DFT results

MACE-MPA-0 (machine-learned potential) gives monoclinic Ca₂ZnCdAs₂ [P2/m] a B0 of 45 GPa. HSE gives tetragonal Y₂ZrSb₃ [I4/mmm] a theoretical band gap Eg of 0.00 eV.